Calculated properties

Within PBEsol on HSE06 geometries, the Zr–vacancy complex (ZrSi–VO) in quartz (SiO₂) in #154 (charge +1, spin 1/2, about C1 symmetry, nucleus: O with 1 Si at 1.63 Å and 1 Zr at 1.89 Å, 4.57 Å from the atom with the most spin) (remark: this charge is never the stable one) is found to have a ¹⁷O A_iso of -0.55 MHz, an anisotropic ¹⁷O hyperfine coupling constant b (A∥ = a + 2b) of -2.53 MHz, a ¹⁷O quadrupole coupling constant of -2.47 MHz and a Voronoi spin population of the atom of 0.015 electrons.
Within DFT-HSE06, Ru at the Hf position (RuHf) in monoclinic HfO₂ in #14 (charge +1, spin 3/2, about C1 symmetry, nucleus: O with 1 Ru at 2.06 Å and 3 Hf at 2.18 to 2.31 Å, 2.06 Å from the atom with the most spin) is found to have a ¹⁷O A_iso of -4.53 MHz, an anisotropic ¹⁷O hyperfine coupling constant b (A∥ = a + 2b) of 2.74 MHz, a ¹⁷O quadrupole coupling constant of -3.50 MHz, an EFG asymmetry parameter η of 0.14, a Voronoi spin population of the atom of 0.079 electrons and a site-projected net spin of s character (PAW sphere) of 0.002 electrons.
Within DFT-HSE06, the C–vacancy complex (CAl–VAl) in α-Al₂O₃ (charge +2, spin 2, about C1 symmetry, nucleus: O with 4 Al at 1.86 to 2.06 Å, 2.41 Å from the atom with the most spin) (remark: the ground state is unsure) is found to have a ¹⁷O A_iso of -6.71 MHz, an anisotropic ¹⁷O hyperfine coupling constant b (A∥ = a + 2b) of -7.21 MHz, a ¹⁷O quadrupole coupling constant of -1.23 MHz, an EFG asymmetry parameter η of 0.65, a Voronoi spin population of the atom of 0.168 electrons and a site-projected net spin of s character (PAW sphere) of 0.005 electrons.